Crystal	Space group	System	Method	Remark	Result	experimental value
HfTe2Cl2	#12	-	DFT-PBEsol	-	DOS near EF (about ±0.2 eV) 0.200 states/eV per atom	-
cubic pyrochlore Ca2Ta2O7	-	Bi on the Ca site (BiCa), 1 in 8	DFT-HSE06	-	calculated largest Eg near the Fermi energy 3.264 eV; calculated ε(lowest unoccupied) − ε(highest occupied) 0.000 eV	-
Fe3Co7Pd2	#47	neutral Pd-on-Fe antisite (PdFe) (next to 8 Co and 4 Fe), 36-atom cell, from the pure elements	MACE-MPA-0 (machine-learned potential)	-	formation energy E_f 0.1 eV	-
Ca5ZnIn4	#123	(110) facet, 5.3 Å film	DFT-r2SCAN	-	calculated bandgap 0.0 eV	-
AuCu14Zn	#38	neutral interstitial C (C_{i}), 48-atom cell, from the pure elements	PET-OMAD-S (machine-learned potential)	-	formation energy E_f 2.3 eV	-
LaYBi	#129	-	DFT-r2SCAN	-	length of lattice vector a 4.677 Å; c-axis lattice parameter 8.991 Å	-
NiAgIn2	#44	(010) facet, 4.3 Å film	PET-OMat-S (machine-learned potential)	doubtful: the cells may differ in a second way, such as a distortion that only some of them made, so their differences needn't come from the stated change	specific surface energy 0.7 J m⁻²	-
AgInSe2	P3m1	-	PET-OMat-S (machine-learned potential)	-	E_f -0.4 eV atom⁻¹	AgInSe2 (I-42d): formation enthalpy = -241.8 kJ/mol, or -0.6265 eV/atom
La2Ag2O5	C2/m	Hg substituting for Ag, 1 in 8	DFT-PBEsol	-	DOS near EF (about ±0.4 eV) 0.190 states/eV per atom	-
ZrTaSi	#189	-	DFT-HSE06	-	calculated bandgap 0.0 eV	-
Zr3CN2	#187	Mo on the Zr site (MoZr) (site 2 of 4), 16.7% Mo	DFT-PBEsol	-	DOS near EF (about ±0.4 eV) 0.348 states/eV per atom	-
CdSnAt4	#11	-	DFT (LDA)	-	cell volume per atom 39 A^3/atom	-
KTlO2	#166	(11-20) facet, 3.4 Å film	DFT-PBEsol	-	specific surface energy 0.5 J m⁻²	-
Rh6SnPb	#65	-	PET-MAD-S 1.6 (machine-learned potential)	-	E_f -0.1 eV atom⁻¹	-
Ti2Rh4Ni2B	I4/mmm	(101) surface, 8.8 Å film	DFT-r2SCAN	-	specific surface energy 2.4 J m⁻²	-
Mg4Bi3	#220	Ag on the Mg site (AgMg), 12.5% Ag	BEEF-vdW	-	DOS near EF (about ±0.4 eV) 0.513 states/eV per atom	-
Ta10W	C2/m	-	PET-OMat-S (machine-learned potential)	-	Voigt–Reuss–Hill shear modulus 38.49 GPa; modulus of elasticity (Hill average) 108.2 GPa; isotropic Poisson ratio (VRH) 0.406; polycrystalline P-wave velocity 3.815 km/s; S-wave velocity of the polycrystalline material 1.519 km/s; Debye temperature ΘD from the average sound velocity 195.4 K	-
Mg2Pd2In3	#12	-	MS1	-	DOS near EF (about ±0.2 eV) 0.270 states/eV per atom	-
BaZrO3	#140	Ir on the Zr site (IrZr), 1 in 6	DFT-r2SCAN	-	total magnetization of the cell 1 μB; highest spin magnetic moment among all atomic sites 0.533 μB	-
Pt3Ni	-	(100)-oriented film, about 8 Å thick	DFT-PBEsol	-	DOS near EF (about ±0.2 eV) 1.646 states/eV per atom; spin polarisation in the vicinity of the Fermi level -21.25 %; highest spin magnetic moment among all atomic sites 0.751 μB	-
Fe2AlB2 MAB phase	-	Zn on the Al site (ZnAl), 20% Zn	HLE17	-	DOS near EF (about ±0.4 eV) 0.351 states/eV per atom; spin polarisation in the vicinity of the Fermi level -21.06 %; total magnetization of the cell 14.76 μB; highest spin magnetic moment among all atomic sites 1.620 μB	-
Zr2Pd9Ge	#123	Nb on the Zr site (NbZr), 1 in 4	PET-OMat-S (machine-learned potential)	-	substitutional energy 1.9 eV	-
V2IrC	#194	neutral vacant Ir site (Va_{Ir}), 32-atom cell, from the pure elements	DFT-HSE06	doubtful: it includes the strain energy of another functional's geometry	formation energy E_f 3.5 eV	-
K2NbRuO6	Fm-3m	neutral K vacancy, 30-atom cell, from the pure elements	DFT-PBEsol	-	formation energy E_f 3.5 eV	-